Calculated properties

formula	system	method	remark	ΔE_B(Hf 4f) relative to the average inside defect-free monoclinic HfO2 [eV]	initial-state part of the Hf 4f XPS chemical shift, measured from the mean line position within the monoclinic HfO2 with the defect absent [eV]	final-state relaxation contribution to the Hf 4f BE shift relative to the average for atoms inside pristine monoclinic HfO2 [eV]
interface model of monoclinic HfO2(001) on a-SiO2	Hf atom (bonded to 6 O at 1.92 to 2.35 Å; 3.4 Å from the defect's centre; 1.2 Å into the monoclinic HfO2 from the interface) at an O vacancy (charge 0; 3.4 Å into the monoclinic HfO2 from the interface) in a stack	PBEsol ΔSCF on HSE06 geometries	atoms' shifts narrowly missed their lab check; one small model of the interface; the frozen core made Hf's shifts 21% too large in test molecules	-0.29	-0.26	-0.03